First-principles data

With PBEsol, we obtain for the (010) surface of monoclinic HfO2 (P21/c) (5.2 Å film) an electron affinity of 1.90 eV. Experimentally, HfO2 (phase not stated) has an electron affinity of 2.7 eV.
Calculations on hexagonal AgZn<sub>2</sub> (10-10) (P6<sub>3</sub>/mmc) (slab thickness = 4.4 Å) with r2SCAN yield a surface energy of 0.97 J/m².
With PBEsol, we obtain for orthorhombic Al<sub>2</sub>Ga<sub>2</sub>As<sub>3</sub>Sb (Pmm2) a calculated band gap of 0.40 eV.
Calculations on the (110) surface plane of rutile (TiO<sub>2</sub>) (slab thickness = 13.0 Å) with r2SCAN+rVV10 yield an electron affinity of 5.25 eV. In experiments on TiO2 (rutile, P42/mnm), the electron affinity is 4 eV.